DFT (PBEsol) gives SrLuAgS<sub>3</sub> (Cmcm, #63) an average high-frequency dielectric constant of 6.850 and a static refractive index n(0) averaged over directions of 2.617.
DFT (PBEsol) predicts that Ga<sub>3</sub>AlP<sub>2</sub>As<sub>2</sub> (R3m, #160) (+1% biaxial strain parallel to (11-20)) (remark: doubtful) has an average high-frequency dielectric constant of 11.32 and a static refractive index n(0) averaged over directions of 3.365.
DFT (PBEsol) gives Cs<sub>2</sub>Li<sub>4</sub>PSb (Pmm2, #25) (remark: doubtful) an average high-frequency dielectric constant of 6.427 and a static refractive index n(0) averaged over directions of 2.535.
DFT (PBEsol) predicts that KAg<sub>2</sub>VO<sub>4</sub> (I-42m, #121) (pressure: 2.5 GPa) (remark: doubtful) has an average high-frequency dielectric constant of 5.654 and a static refractive index n(0) averaged over directions of 2.378.
DFT (PBEsol) gives MgZn3Se3Te (Amm2) (+3% biaxial strain in the (001) plane, other dimensions held) (remark: doubtful) an average high-frequency dielectric constant of 7.259 and a static refractive index n(0) averaged over directions of 2.694.
r²SCAN+D3(BJ) predicts that K2SeS (P63mc) has an average high-frequency dielectric constant of 3.462 and a static refractive index n(0) averaged over directions of 1.861.
DFT (PBEsol) predicts that NaIBr<sub>2</sub> (R-3m, #166) (remark: doubtful) has an average high-frequency dielectric constant of 3.904 and a static refractive index n(0) averaged over directions of 1.976.
r²SCAN+D3(BJ)-ATM predicts that NaLiTiF6 (P312) has an average high-frequency dielectric constant of 2.308, a static refractive index n(0) averaged over directions of 1.519 and a linear birefringence (e-ray index minus o-ray index) of 0.014.
AM05 predicts that Ca<sub>2</sub>SiGeO<sub>6</sub> (Fm-3m, #225) has an average high-frequency dielectric constant of 4.040, a static refractive index n(0) averaged over directions of 2.010 and a linear birefringence (e-ray index minus o-ray index) of 0.000.
r2SCAN meta-GGA predicts that BeCu2Br2Cl2 (Fmm2) has an average high-frequency dielectric constant of 3.733 and a static refractive index n(0) averaged over directions of 1.932.
DFT (PBEsol) predicts that MgP<sub>4</sub>O<sub>8</sub> (P-1, #2) (remark: doubtful) has an average high-frequency dielectric constant of 4.243 and a static refractive index n(0) averaged over directions of 2.060.
DFT (PBEsol) predicts that Rb<sub>2</sub>KInIBr<sub>3</sub> (Pm, #6) has an average high-frequency dielectric constant of 3.284 and a static refractive index n(0) averaged over directions of 1.812.